Simulation summary

Calculations on La2MnFeO6 (space group No. 148) with r2SCAN meta-GGA (remark: without LO-TO splitting) yield an ω_max(Γ) of 572 cm⁻¹.
Calculations on VSnO2 (space group No. 166) with SevenNet-l3i5 (machine-learned potential) yield an average volume per atom of 14.4 Å³/atom.